YNi2Si [Pnma], (211) surface, no spin by r²SCAN -> surface formation energy 1.62 J/m²